BN, recoiling B atom, hexagonal BN structure, bonded to 3 N, 192-atom cell at 0 K, at r2SCAN+rVV10's lattice, kicked along [-0.54 -0.46 1 0.4], 43° from pointing at a bonded neighbour, on a line that passes 0.8 Å from the B atom 5.0 Å ahead; r²SCAN molecular dynamics (remark: not checked against measurements; there may be one vacancy fewer); displacement threshold T$_{d}$ for generating any Frenkel pair 31.1 eV